First-principles data

| Formula | Space group | System | Functional | Remark | Result | experiment |
|---|---|---|---|---|---|---|
| hexagonal Y₂Ge | P6̄2m, #189 | - | PBEsol | - | volume 24.7 Å³/atom | - |
| MoN2 | P-6m2 | - | r²SCAN | - | magnetic moment 0.00 μB/atom | - |
| Gd2MgO4 | Pnma | - | r²SCAN | - | density 7.16 g/cm³; energy above competing phases 223 meV/atom; cohesive energy 6.30 eV/atom | - |
| rhombohedral zirconium(II) iodide (ZrI₂) | R3m, #160 | - | AMSET without the carriers' screening of phonons (r2SCAN's bands fitted to HSE06's, with spin-orbit coupling) | - | mobility of holes at 900 K by AMSET 341 cm²/(V s); peak power factor with holes at 900 K by AMSET 76.0 μW/(cm K²); Seebeck coefficient with 10¹⁹ holes per cm³ at 900 K by AMSET 445 μV/K; peak figure of merit with holes at 900 K for an assumed lattice 3.04; mobility of holes at 900 K by AMSET along the second-best axis 508 cm²/(V s); rate at which polar phonons scatter holes in the pure crystal at 900 K 2.8 per ps | - |
| tetragonal CuZnGa₄ | P4/mmm, #123 | - | r²SCAN | - | formation energy 0.00 eV/atom | - |
| 2H-copper aluminum dioxide | - | - | r²SCAN | - | lattice thermal conductivity along a at 300 K by the Boltzmann equation in r2SCAN 55.62 W/(m K); lattice thermal conductivity along b at 300 K by the Boltzmann equation in r2SCAN 55.62 W/(m K); lattice thermal conductivity along c at 300 K by the Boltzmann equation in r2SCAN 78.62 W/(m K); free path beyond which half of the heat is carried at 300 K by the Boltzmann equation in r2SCAN 72.1 nm; mean lattice thermal conductivity with one isotope of each element at 300 K by the Boltzmann equation in r2SCAN 64.26 W/(m K); share of the heat-carrying phonons' scattering that is by four-phonon collisions at 300 K by the Boltzmann equation in r2SCAN 7.6 % | CuAlO2 (delafossite, R-3m): thermal conductivity 3.5 W/(m K) (298 K, bulk material), thermal conductivity 3.5 W/(m K) (298 K) |
| Mg2In2SeS4 | P-3m1 | - | r2SCAN+rVV10 | - | lattice thermal conductivity along a at 300 K by the Boltzmann equation in r2SCAN 9.04 W/(m K); lattice thermal conductivity along b at 300 K by the Boltzmann equation in r2SCAN 9.04 W/(m K); lattice thermal conductivity along c at 300 K by the Boltzmann equation in r2SCAN 1.59 W/(m K); free path beyond which half of the heat is carried at 300 K by the Boltzmann equation in r2SCAN 41.9 nm; mean lattice thermal conductivity with one isotope of each element at 300 K by the Boltzmann equation in r2SCAN 6.62 W/(m K); share of the heat-carrying phonons' scattering that is by four-phonon collisions at 300 K by the Boltzmann equation in r2SCAN 10.4 % | - |
| orthorhombic LaMg₄Ni | Pmma, #51 | - | phonons alone in r2SCAN, at 300 K | - | mean free path of electrons at 300 K in r2SCAN, with any correction for spin-orbit coupling 4.6 nm; phonon-limited resistivity at 300 K 42.46 μΩ cm | - |
| NaCaBiF6 | P3 | - | HSE06, with r2SCAN's spin-orbit correction | - | calculated band gap in the photodiode 5.37 eV | - |
| monoclinic lithium metagermanate (Li₂GeO₃) | C2/c, #15 | temperature: 300 | r²SCAN | - | lattice thermal conductivity along c at 300 K by the Boltzmann equation in r2SCAN 4.59 W/(m K) | - |
| triclinic Ba₁₀Bi₇Nb₃O₃₀ | P1̄, #2 | - | r2SCAN+rVV10 | - | volume 15.9 Å³/atom | - |
| hexagonal La₃ZnRhS₇ | P6₃, #173 | - | r²SCAN | - | formation energy -1.82 eV/atom | - |
| Hf2CuGa3 | Cm | - | r2SCAN, for the best-conducting or the mean polarisation | above a zero of ε1 at 1.55 eV that is too damped to count | energy of the lowest plasmon for the best-conducting or the mean polarisation 16.35 eV | - |
| orthorhombic SrCaCuO₃ | Imm2, #44 | - | r2SCAN+U | - | magnetic moment 0.00 μB/atom | - |
| SrIn2P2 | P63/mmc | - | DD-r2SCANH with spin-orbit coupling | - | calculated band gap 1.22 eV | - |
| CuPt-ordered Ga₀.₅Al₀.₅As(011̄5) slab | R3m, #160 | - | r2SCAN+rVV10 | may be polar | surface energy 1.18 J/m2 | - |
| tetragonal SrHg₂In₂ | I4/mmm, #139 | - | r²SCAN | - | resistivity at 300 K 20.6 μΩ cm | - |
| tetragonal Fe₃Ir₄(107) slab | I4/mmm, #139 | - | r²SCAN | - | work function 5.11 eV | - |
| Zn3BeS4 | R3m | - | r2SCAN+rVV10 | - | magnetic moment 0.00 μB/atom | - |
| orthorhombic W₃B | Cmcm, #63 | - | r²SCAN | - | calculated band gap 0.00 eV | - |
| 1T-hafnium(IV) selenide | - | - | Boltzmann equation in r2SCAN+rVV10 | - | share of the lattice thermal conductivity that is tunnelling between modes at 300 K by the Boltzmann equation in r2SCAN 0.84 %; ratio of the lattice thermal conductivity in r2SCAN with dispersion forces at 300 K in the best direction to that in the worst 5.15; lattice thermal conductivity in its worst direction at 300 K by the Boltzmann equation in r2SCAN 2.21 W/(m K); mean width of the phonons, as a share of their frequency, in r2SCAN with dispersion forces at 300 K 2.8 %; mean lattice thermal conductivity at 300 K by the Boltzmann equation in r2SCAN 8.35 W/(m K) | - |
| hexagonal Hf₄InC₃ | P6₃/mmc, #194 | - | r²SCAN | - | spin polarisation of the current, negative for the minority spin 0.00 %; lowest plasma frequency of any direction 1.70 eV; highest plasma frequency of any direction 3.85 eV; resistivity times mean free path 27.4 10⁻¹⁶ Ω m²; resistivity times mean free path, along the best axis 20.4 10⁻¹⁶ Ω m²; resistivity times mean free path, along the worst axis 87.5 10⁻¹⁶ Ω m² | - |
| tetragonal HgBeTe₂ | I4̄2d, #122 | temperature: 600, bands: hse06, carriers: electrons, doping: 19 | strained cells' levels (r2SCAN, without spin-orbit coupling) | - | electrons' deformation potential 3.8 eV | - |
| trigonal zinc tin nitride (ZnSnN₂) | P3m1, #156 | - | r²SCAN | - | bulk modulus 178 GPa | - |
| triclinic Mg₂In₆Sn | P1̄, #2 | - | r²SCAN | - | bulk modulus 44 GPa | - |
| GdNiSb | F-43m | - | r²SCAN | - | volume 21.6 Å³/atom | - |
| VFe | Pm-3m | (210) surface | r²SCAN | - | work function 4.08 eV | - |
| triclinic ordered GeSe₀.₈₇₅S₀.₁₂₅ | P1̄, #2 | - | Boltzmann equation in r2SCAN+D4 | - | mean lattice thermal conductivity at 300 K by the Boltzmann equation in r2SCAN 3.90 W/(m K); mean width of the phonons, as a share of their frequency, in r2SCAN with dispersion forces at 300 K 0.9 %; lattice thermal conductivity in its worst direction at 300 K by the Boltzmann equation in r2SCAN 1.52 W/(m K); ratio of the lattice thermal conductivity in r2SCAN with dispersion forces at 300 K in the best direction to that in the worst 4.63 | - |
| chalcopyrite BeGeP₂ | - | - | PBEsol, with HSE06's band energies | - | acoustic phonons' share of the holes' resistance, to the nearest 5% 20 %; momentum relaxation time of holes 100 fs; hole mobility along c, where the crystal is tetragonal, trigonal or hexagonal 390 cm²/(V s); hole mobility from full matrix elements, along the best axis 440 cm²/(V s); size of the Seebeck coefficient with 10¹⁸ holes per cm³, by that model 420 μV/K; holes' density-of-states mass on HSE06's bands 0.62 mₑ | - |
| orthorhombic Pr₂Cu₅Al₅ | Pmmm, #47 | - | r2SCAN, for the best-conducting or the mean polarisation | above a zero of ε1 at 1.16 eV that is too damped to count | energy of the lowest plasmon for the best-conducting or the mean polarisation 14.26 eV | - |
| tetragonal Cu₂InGaS₄ | I4̄, #82 | - | perturbation theory (r2SCAN) | - | electronic permittivity, as AMSET was given it 7.9 | - |
| monoclinic Ag₂SiS₃ | Cc, #9 | - | r²SCAN | - | bulk modulus 58 GPa | - |